Calculated properties

Hg₃Ti₅B₄CN (P3m1); PBEsol; total magnetic moment per atom: 0.0 μ_B/atom